Simulation summary

At the r2SCAN+rVV10, from the optical spectrum level, ThSbSe (space group P4/nmm) shows a plasma frequency ωp of the free electrons of 4.57 eV.
At the DFT-r2SCAN level, orthorhombic SiP₂ (space group Pnma) shows a formation energy from the elements of -0.2 eV/atom.
According to derived from harmonic phonons (r2SCAN+U, with PBE+U's Born charges), VLiO₂ (space group I4₁/amd) has a harmonic volumetric heat capacity at 298 K (r2SCAN+U) of 3.50 MJ/(m³·K).
At the DFT-r2SCAN level, ThSr₂Te₄ (space group Cmmm) shows a mass density of 5.18 g/cm3, an energy relative to competing phases of 9 meV atom⁻¹ and a cohesive energy Ec of 4.42 eV/atom.